Calculations on triclinic Hg5CdS2Se4 in P1 ((001) biaxial strain, ε = +0.5%) with CAM-B3LYP yield a theoretical band gap of 2.46 eV. Calculations on trigonal PtZrS3Te in P3m1 ((0001) biaxial strain, ε = +1%) with r2SCAN+rVV10+SOC yield a volume of 23.2 Å³ per atom. With DFT (PBEsol), we obtain for orthorhombic ordered Mg0.75Cd0.25O in Pmmm (uniaxial [100] strain of +0.75%) a volume of 10.5 Å³ per atom. Calculations on hexagonal BiAuCa in P63mc (at the lattice parameters of CaAuSb) with hybrid DFT (HSE06) yield a theoretical band gap of 0.00 eV. Calculations on orthorhombic Hg2MgO3 in Pmm2 with r2SCAN0 yield a theoretical band gap of 1.71 eV. With LAK, we obtain for orthorhombic PtPdSe2 in Pmmm a density of states within about 0.2 eV of the Fermi level of 0.096 states/eV per atom. With r2SCAN+D3(BJ), we obtain for trigonal ordered CrS1.5Se0.5 in P3m1 (P = 2 GPa) a change in volume of -4.259 %. With EAM (force field), we obtain for cubic NiFe7 in Im-3m (remark: without LO-TO splitting) a highest zone-center phonon frequency of 317 cm⁻¹. With DFT (r2SCAN), we obtain for orthorhombic WVN in Imma a formation energy of -0.61 eV per atom. Calculations on CsAsS2 in Cm with DFT (PBEsol) yield a volume of 24.9 Å³ per atom. With DFT (r2SCAN), we obtain for Ba3ZrAl2O9 in P-3m1 a density of states within about 0.4 eV of the Fermi level of 0.720 states/eV per atom and a highest zone-centre vibration of the computed cell of 713.8 cm⁻¹. Calculations on trigonal BeCdSSe in P3m1 with mTASK yield a theoretical smallest direct gap of 2.425 eV.